Computed values

Crystal; Space group; Functional; Result
Mg3Cu2Zn; P4/mmm; DFT (r2SCAN); "electrons per atom (filled shells, Cu 3d) 9.9; band centre from the Fermi level (filled shells, Cu 3d) -3.23 eV; electrons per atom (filled shells, Zn 3d) 10; band centre from the Fermi level (filled shells, Zn 3d) -7.73 eV"
BiCaSr2O6; C2/m, #12; DFT (r2SCAN); "plasma frequency 0.83 eV; rms Fermi velocity 0.87 ×10⁵ m/s; resistivity times mean free path 69.0 ×10⁻¹⁶ Ω m²; lowest plasma frequency 0.78 eV; highest plasma frequency 0.90 eV; resistivity times mean free path along best axis 56.2 ×10⁻¹⁶ Ω m²"
CuHfAs2; P4/nmm, #129; DFT (r2SCAN); volume 16.7 Å³/atom
MnZrGe; P4/nmm, #129; DFT (r2SCAN); mean interband ε2 from 800 to 2500 nm 24
GaRuCoMn; F-43m, #216; DFT (r2SCAN); "colour CIELAB (L*) 78; colour CIELAB (a*) 1; colour CIELAB (b*) 0.00; colour CIELAB (C*) 1"
Zn4PtTi5; P4/mmm, #123; DFT (r2SCAN); resistivity times mean free path along worst axis 38.9 ×10⁻¹⁶ Ω m²
ordered MoTe1.5S0.5; P3m1, #156; hybrid DFT (HSE06); "calculated least direct gap 0.81 eV; calculated band gap with spin-orbit coupling 0.54 eV; calculated least direct gap with spin-orbit coupling 0.61 eV"
Nb2AgLaO7; I-4m2, #119; DFT (r2SCAN); "electrons per atom (filled shells, Ag 4d) 9.9; band centre from the valence band top (filled shells, Ag 4d) -0.99 eV; electrons per atom (filled shells, La 5d) 1.1; band centre from the valence band top (filled shells, La 5d) -3.34 eV; electrons per atom (filled shells, La 4f) 0.2; band centre from the valence band top (filled shells, La 4f) -2.23 eV"